Computed values

| compound | symmetry | method | remark | formation energy from the elements [eV per atom] | observed |
|---|---|---|---|---|---|
| ZnSiAs2 | P3m1, #156 | GGA-PBEsol | - | -0.1 | ZnSiAs2 (I-42d): formation enthalpy -92.9 kJ/mol |
| Si5C4Ge | R3m | r²SCAN+rVV10 | doubtful: it includes the strain energy of another functional's geometry | -0.1 | - |
| SnPtSe4 | P2/m, #10 | PET-MAD-S 1.6 (machine-learned potential) | doubtful: it includes the strain energy of another functional's geometry | -0.4 | - |
| KAuS5 | Ibam, #72 | MACE-MPA-0+D3(BJ) (machine-learned potential) | doubtful: it relaxed to a cell whose proportions differ from the given one's by over 8% | -0.4 | - |